[rev-vdW-DF2] SiCl4* → SiCl3* + Cl* over Si-terminated TaSi2(10-12) in the presence of 3.9 N(CH3)2 per nm², 1.53 nm² cell (remark: the barrier may be too low, as DFT didn't follow the whole path): Si-Cl separation at the saddle point for the dissociating bond = 2.58 Å, imaginary frequency of the transition state (magnitude, rigid slab) = 167 cm^-1, Q_ads^TS (Bader, net) = -0.71 e, ΔZPE‡ (forward) = -0.05 eV
[HISS + one-dimensional multiphonon theory with HSE06 coupling] β-SiC, H_i, net spin 1 μB at charge 0 and 0 μB at charge -1, in a metastable form at charge 0 (remark: one charge is never the lowest (negative U); from an extrapolated curve; other routes probably dominate; such values missed their lab check badly, and real capture can be far faster): direct NMP hole capture cross section, 300 K, charge state -1 = 2.2e-21 cm²
[DD-RSH-CAM] diamond-cubic Ge (Fd-3m), Ba on Ge's site (remark: an unsure finite-size correction; not converged with the cell's size; a charge may not be stable; unreliable, as a larger cell changes the relaxation energy greatly; this method missed its lab check on levels): relaxation energy for electron capture in charge state 0 = 0.21 eV
[ωB97M-V/SMD//B3LYP-D4] the aqueous cleavage of the Si-N bond of Si(NH2)2(OH)-NHSiH3 (a cluster model of silicon nitride) by water, 6 further explicit waters, in pure water, associative path (remark: this method missed its lab check): free energy of the pre-reaction complex with respect to the isolated reactants at 25 °C = 15.8 kJ/mol, free energy of intermediate 1 (adduct) at 25 °C with respect to the separated reactants = 49.0 kJ/mol, Gibbs free energy change from the separated reactants to the second intermediate, an adduct, at 25 °C = 50.6 kJ/mol, Int3 adduct free energy vs. free reactants (25 °C) = -8.6 kJ/mol, G_rel of the 4th TS (H transfer, 25 °C, zero at separated reactants) = 26.9 kJ/mol, ΔG_IM4 relative to the sum of the isolated reactants (adduct, T = 25 °C) = 23.7 kJ/mol
[ωB97X-D3(BJ)] gaseous W(O)Et4⁻, doublet, anion of: tetraethyloxotungsten: lowest Hirshfeld spin population on one ethyl ligand = 0.03, highest Hirshfeld spin population on one ethyl ligand = 0.04
[transition-state theory with Eckart tunneling on r²SCAN-D4//ωB97X-D3(BJ)] gas-phase ligand exchange Ru(CH3)Cp(CO)2 + AlCl3 → RuCpCl(CO)2 + Al(CH3)Cl2 (remark: not checked against measurements): log10 k_HPL at 100 °C (k in cm³/molecule/s) = -21.7, log10 k_HPL at 200 °C (k in cm³/molecule/s) = -20.4, log10 k_HPL at 300 °C (k in cm³/molecule/s) = -19.5, log10 k_HPL at 400 °C (k in cm³/molecule/s) = -18.8
[harmonic transition-state theory on rev-vdW-DF2] reaction RuCp2* → Ru(cyclo[CCHCHCHCH])(Cp)* + H* on Al-terminated RuAl(100) precovered with 3.1 CH3CH(CH2)CH3 per nm², 1.61 nm² cell (remark: this method missed its lab check on clean surfaces' barriers; the saddle has no imaginary mode on a rigid slab; may be too fast, as any rise to the separated fragments isn't counted): log10 of the forward rate constant in s⁻¹ at 200 °C = -0.3, log10 of the forward rate constant in s⁻¹ at 300 °C = 1.9, log10 of the forward rate constant in s⁻¹ at 400 °C = 3.4, log10(reaction probability per collision from the gas) at 300 °C, site blocking by the layer ignored = -9.8
[optB88-vdW on rev-vdW-DF2 geometries] hydroxylated rutile SnO2(110), with 4.7 terminal OH and 4.7 bridging OH per nm², ordered monolayer of the silanetriol C12H28O3Si (O-H* + R-Si(OH)3 → O-Si(OH)2R* + H2O, R = dodecyl), 4.66 molecules per nm², 2 per cell (remark: this kind of calculation missed its lab check; sensitive to the slab's thickness; such changes were mostly too negative; the silanes aren't cross-linked; includes a rearrangement of the surface): vacuum level shift ΔE_vac on coating, excluding band bending = 0.08 eV
[optB88-vdW//rev-vdW-DF2] HBr* on Al/Sc-terminated Al3Sc(111) precovered with 8.6 Br*/nm², 1.16 nm² cell (remark: the same calculation in rev-vdW-DF2 missed its lab check on clean surfaces): ΔE_ads (negative for stable adsorption) = -0.26 eV
[DFT-r2SCAN] amorphous In-Ga-Zn oxide (In:Ga:Zn = 1:4:1), O atom (bonded to 2 Ga and 1 Zn; 2.47 Å from the defect) at interstitial H (charge -1; as H on metal; nearest metals Ga at 1.7 Å, Ga at 1.8 Å, Ga at 2.7 Å, Ga at 2.9 Å and Zn at 3.2 Å) (remark: not checked against measurements; a learned potential made the glass; usually not the lowest form at this charge; without the cell's charged background, about 0.2 eV higher per unit of positive charge; with the core hole its sign may differ): initial-state O 1s binding energy relative to the average for oxygen in the defect-free film = -0.33 eV, initial-state O 1s core-level binding energy shift relative to the same atom in the defect-free structure = -0.37 eV
[DFT-HSE06] interstitial oxygen near the interface between amorphous ZrO2 and the underlying amorphous Al2O3, 3.2 Å into the amorphous ZrO2 from interface 2, bonded to 2 O at charge +2, bonded to 3 Zr at charge -2 (remark: one site in one model; a metastable level; the defect moves or rebonds away from this site; its depth differs with its charge; this method missed its lab check; includes rebonding): 1D configuration coordinate offset ΔQ, charge states 0/-1 = 5.0 amu^½ Å
[harmonic transition-state theory on RPBE//rev-vdW-DF2] CH3C(CH)O* → CH3CCH* + O* on Ir(100): log10 of the forward rate constant in s⁻¹ at 200 °C = 3.3, log10 of the forward rate constant in s⁻¹ at 300 °C = 5.0, log10 of the forward rate constant in s⁻¹ at 400 °C = 6.2, log10 of the reverse rate constant in s⁻¹ at 300 °C, per site at unit coverages = 1.2
[HSE06 on r²SCAN+rVV10 geometries] zinc blende GaN with Li on 2.08% of the cation sites and Si on 4.17% of the cation sites, stress-free, one quasi-random Ga45Si2LiN48 cell (remark: not checked against measurements): valence band offset relative to the wurtzite phase (anion-aligned) = -0.05 eV, CBO with respect to the wurtzite phase (anion-aligned, positive if higher than in wurtzite) = -0.19 eV
[LC-ωPBE-D3(BJ)/SMD//B3LYP-D4] aqueous reaction of water with the SiGe model cluster GeH2(SiH3)-SiH3 that breaks the Ge–Si bond, 6 further explicit waters, in pure water, direct path with no adduct (remark: this method missed its lab check; the change with temperature is unreliable; rough, as its top isn't a saddle; ωB97M-V's barriers for Ge and SiGe are far above those from measured etch rates): decadic logarithm of the Eyring–Polanyi rate per bond in s⁻¹ at 80 °C in neat water = -18.0, decadic logarithm of the Eyring–Polanyi rate per bond in s⁻¹ at 160 °C in neat water = -14.0
[rev-vdW-DF2] CH2NCCH adsorbate on Al/Cu-terminated η2-CuAl(001) slab (axes b < c < a): minimum adsorbate–surface C–Al distance = 2.04 Å, minimum adsorbate–surface N–Al distance = 2.02 Å, longest C-H bond length in the adsorbate = 1.10 Å, intramolecular C–C bond length of the adsorbed species = 1.29 Å, longest C-N bond length in the adsorbate = 1.49 Å
[DFT-r2SCAN] Ru2Al3 (I4/mmm, No. 139), vacancy-mediated La diffusion, on Ru's site, paired with a vacancy of Ru: local magnetic moment on La in the most stable configuration = 0 Bohr magnetons, ground-state relaxation volume = 18.3 Å³, shortest La-Al distance in the lowest-energy state = 2.72 Å, shortest La-Ru distance in the lowest-energy state = 3.42 Å
[RPBE//rev-vdW-DF2] reaction HI* → H* + I* on Ru(0001) precovered with 2.9 tmm per nm², 1.02 nm² cell, tmm: trimethylenemethane (remark: the clean surface's value is doubtful; it binds differently on the clean surface): ETS(covered) − ETS(clean), both relative to the gas phase = 1.39 eV
[r²SCAN+rVV10//rev-vdW-DF2] W(CH3)(CH)(a) → W(CH3)(a) + CH(a) on the tungsten (110) surface (remark: the same calculation in rev-vdW-DF2 missed its lab check): Ea from the adsorbed reactant = 0.92 eV
[LAK on r²SCAN geometries] 4H-SiC:Te (P63mc, 1.56% of C sites, [Te] = 7.6×10²⁰ cm⁻³), periodic array of neutral dopants, site beside 4 Si (hexagonal), at the undoped r2SCAN lattice, site symmetry m, no spin-orbit coupling (remark: not checked against measurements; another form is close in energy, and other methods may prefer it): energy shift of the bottom of the conduction band on doping, with the cores of the host atoms lined up = -0.055 eV, spectral weight PKm(k) of the conduction band edge state = 75 %, CBM weight on Te = 2.7 %
[collision-limit rate theory on PBE0-D3(BJ)//ωB97X-D3(BJ)] ligand redistribution ZrHCl3(g) + AlH3(g) → ZrH2Cl2(g) + AlH2Cl(g) (remark: not checked against measurements; no saddle was found, and the real rate may be far lower; the pair may be trapped as a complex): upper limit to log₁₀ k at 100 °C (high-pressure limit, k in cm³ molecule⁻¹ s⁻¹) = -15.5, upper limit to log₁₀ k at 200 °C (high-pressure limit, k in cm³ molecule⁻¹ s⁻¹) = -13.9, upper limit to log₁₀ k at 300 °C (high-pressure limit, k in cm³ molecule⁻¹ s⁻¹) = -12.9, upper limit to log₁₀ k at 400 °C (high-pressure limit, k in cm³ molecule⁻¹ s⁻¹) = -12.2
[LAK ΔSCF on r²SCAN geometries] amorphous InGaZnO_x (In/Ga/Zn molar ratio 1/3/6), O atom (neighbours Zn at 1.89 Å (which has 4 O), Zn at 1.89 Å (4 O), In at 2.02 Å (5 O)), defect-free, quenched sample 7 (remark: not checked against measurements; a learned potential made the glass): O 1s chemical shift in binding energy, referenced to the average of all O sites in the defect-free film = -0.66 eV
[DFT-r2SCAN] AlN, N_i–N_i complex, charge -1, C1 symmetry, atom: the other of the defect's two N, with 2 N and 2 Al as neighbours (remark: the defect has a further local mode, which wasn't calculated): Einstein wavenumber ν̃_E in the stiffest direction with the remaining atoms held fixed = 1003 cm^-1, second-highest vibrational wavenumber from the single-atom partial Hessian (all other atoms frozen) = 868 cm^-1, Einstein-oscillator wavenumber ν̃_E for one atom vibrating along its axis of smallest force constant in an otherwise rigid lattice = 447 cm^-1
[PBEsol on HSE06 geometries] diamond cubic Si (Fd-3m), Se on Si's site next to Se on Si's site, charge +1, spin 1/2, about D3d symmetry, nucleus: Si with 3 Si at 2.32 to 2.35 Å and 1 Se at 2.40 Å, with the most spin, mean of 6 alike (remark: probably depends on the cell's size; sensitive to the k-mesh): atomic spin population (Voronoi partitioning) = 0.046 electrons
[DD-PBE0 on HSE06 geometries] GaN, Zn_Ga–Al_Ga complex, charge 0, spin 1/2, about C1 symmetry, nucleus: N with 3 Ga at 1.91 to 1.95 Å and 1 Zn at 1.98 Å, 3.34 Å from the atom with the most spin (remark: the sign means little, as η is near 1): ¹⁴N nuclear quadrupole coupling constant = -0.66 MHz